DFT results

| formula | space group | system | functional | remark | result |
|---|---|---|---|---|---|
| α-cristobalite SiO2(101) slab with 4.9 single Si–OH groups per square nanometer of surface | - | reaction O-H* + La(iPrCp)3 → O-La(iPrCp)2* + iPrCpH (first ligand exchange), 1.63 nm² surface cell | r2SCAN+rVV10 | - | reaction-induced change in the cell's outward surface dipole, with any gaseous byproduct removed, relative to the surface before the step 0.77 e Å |
| uncoated GaN(10-10) substrate | - | ordered monolayer of the alcohol C8H18O (R-OH → RO* + H*, R = octyl, H* on a surface anion), grafting density 4.06 molecules/nm², 2 per simulation cell | r2SCAN+rVV10 on rev-vdW-DF2 geometries | not checked against measurements | average reaction energy per adsorbate (uncoated surface and gas as reference, negative = favourable) -3.22 eV |
| hydroxylated α-Al2O3(0001), with 15.3 bridging OH per nm² | - | band of the bend of OH bonded to two Al (the 3rd highest in wavenumber of 4 such; 4 modes per cell) at the reacting site after the step O-H* + MoCl5 → O-MoCl4* + HCl, 1.4 nm² cell | rev-vdW-DF2 | such values missed their lab check in r2SCAN+rVV10; the product may have lower forms | harmonic band position averaged over modes with intensities as weights 869 cm-1 |
| Ge(111)-Cl surface with 1.6 nm⁻² of additional adsorbed Cl on top of one Cl per top Ge atom | - | removal of one surface atom as GeCl(g), surface unit cell of 1.25 nm² | HSE06//r2SCAN+rVV10 | not checked against measurements; a rebuilt layer, which a real surface needn't reach; an upper bound | energy of removal at the most favourable site found, using surface ligands where any are needed 3.51 eV |
| the gas-phase ligand exchange IrHF5 + SiH4 → IrH2F4 + SiH3F | - | - | PW6B95-D3(BJ)//ωB97X-D3(BJ) | not checked against measurements; a species has a lower, rearranged form; strong spin-orbit coupling is left out | heat of reaction ΔH at 298 K -260.8 kJ/mol |
| Si-N bond breaking by aqueous NH4⁺/HF2⁻ etchant in the Si nitride model cluster Si(NH2)F2-N(SiH3)2 | - | with 3 extra water molecules treated explicitly, 1 mol L⁻¹ preassembled etchant, via an associative pathway | ωB97M-V/C-PCM//B3LYP-D4 | this method missed its lab check; in ωB97M-V/SMD it lies below a neighboring minimum, so is no barrier from that side | Gibbs free energy of the first transition state (Si-F bond formation and H transfer) relative to the separated reactants at 25 °C 38.1 kJ/mol; G(TS4) − G(separated reactants) for H transfer at 25 °C -40.6 kJ/mol |
| cubic ordered Ga0.875Al0.125As | F-43m | Fe replacing Al, ordered alloy | DD-RSH-CAM | this method missed its lab check | highest thermodynamically stable charge state 0.00 e; lowest thermodynamically stable charge state -1 e |
| P substituting for Ru at the coincidence interface of RuAl(110) with O-terminated α-quartz SiO2(0001) | - | one solute atom per 1.26 nm², matched at 10:6 surface cells, rotated by 0°, SiO2 strained by 1.1% and -1% | DFT-r2SCAN | not checked against measurements; an idealized interface, with no sites tried inside the SiO2; the partner has distorted; may not be fully relaxed; the host has moments that may be an artifact; the interface was relaxed in a higher electronic state; the conductor would break within itself first; the fracture surfaces are metastable; the bare oxygen-rich face may have a lower form | ΔE_FS of a substitutional solute, bulk RuAl site to RuAl fracture surface (negative if bound) -3.35 eV |
| amorphous mixed oxide of indium, gallium and zinc in the atomic proportions 2:1:3 | - | In atom (bonded to 5 O at 2.10 to 2.54 Å), pristine structure from quench run 4 | DFT-r2SCAN | such values missed their lab check, which had only other elements; a learned potential made the glass | ¹¹⁵In quadrupolar coupling constant C_Q -85 MHz; asymmetry parameter η of the electric field gradient tensor 0.70 |
| c-silicon | - | Ge substitutional complexed with an Au substitutional, charge 0, spin 3/2, about C3v symmetry, nucleus: Si with 4 Si at 2.36 Å, 5.94 Å from the atom with the most spin, mean of 6 alike | DFT-HSE06 | the ground state is unsure | atomic spin population (Voronoi partitioning) 0.033 electrons; s-orbital spin population in the atom's PAW sphere 0.003 electrons; p contribution to the site's PAW-sphere spin magnetisation 0.013 electrons; N_d↑ − N_d↓ in the atom's PAW sphere 0.001 electrons |
| near-interface H interstitial in SiO2/Si(110) | - | 1.3 Å from interface 1 in a-SiO2, bonded to 2 Si for q = +1 and to 1 Si for q = -1 | DFT-r2SCAN | one site in one model; a metastable level in HSE06; its rebonding leaves an atom further out short of a bond; its depth differs with its charge; the same calculation in HSE06 missed its lab check | Fermi energy relative to the Si VBM at which charge states +1 and 0 are equally stable 0.68 eV |
| hexagonal La2O3 | P-3m1 | Zr on La's site next to interstitial H, charge +1, spin 1/2, about C1 symmetry, nucleus: O with 1 Zr at 2.17 Å and 3 La at 2.48 to 2.57 Å, 2.52 Å from the atom with the most spin | r2SCAN on HSE06 geometries | this charge is never the stable one; in a test radical the isotropic part was over 25% off the all-electron value | isotropic ¹⁷O HFCC -13.1 MHz; axial component of the ¹⁷O hyperfine tensor, (A∥ − A_iso)/2 -4.42 MHz |